| Formula | Space group | Theory | Result |
|---|---|---|---|
| Gd3GaO6 | Cmc2_1, No. 36 | Boltzmann equation in the hybrid HSE06 | share of the lattice thermal conductivity that is tunnelling between modes at 300 K by the Boltzmann equation in HSE06 8.89 %; mean width of the phonons, as a share of their frequency, in HSE06 at 300 K 2.2 % |
| Cu2MgSiSe2S2 | C2, No. 5 | Boltzmann equation in the hybrid HSE06 | share of the lattice thermal conductivity that is tunnelling between modes at 300 K by the Boltzmann equation in HSE06 2.67 %; ratio of the best direction's lattice thermal conductivity to the worst's at 300 K by the Boltzmann equation in HSE06 1.15; lattice thermal conductivity in its worst direction at 300 K by the Boltzmann equation in HSE06 3.92 W/(m K); mean width of the phonons, as a share of their frequency, at 300 K by the Boltzmann equation in HSE06 2.99 %; mean lattice thermal conductivity in HSE06 at 300 K 4.2 W/(m K) |
| Cd2OSe | I-42d, No. 122 | Boltzmann equation in the hybrid HSE06 | share of the lattice thermal conductivity that is tunnelling between modes at 300 K by the Boltzmann equation in HSE06 2.87 %; ratio of the best direction's lattice thermal conductivity to the worst's at 300 K by the Boltzmann equation in HSE06 1.08; lattice thermal conductivity in its worst direction at 300 K by the Boltzmann equation in HSE06 3.98 W/(m K); mean width of the phonons, as a share of their frequency, at 300 K by the Boltzmann equation in HSE06 1.66 %; mean lattice thermal conductivity in HSE06 at 300 K 4.2 W/(m K) |
| LiPtAsO5 | C2/c, No. 15 | Boltzmann equation in the hybrid HSE06 | share of the lattice thermal conductivity that is tunnelling between modes at 300 K by the Boltzmann equation in HSE06 2.06 %; mean width of the phonons, as a share of their frequency, in HSE06 at 300 K 1.1 %; mean lattice thermal conductivity at 300 K by the Boltzmann equation in HSE06 23.35 W/(m K) |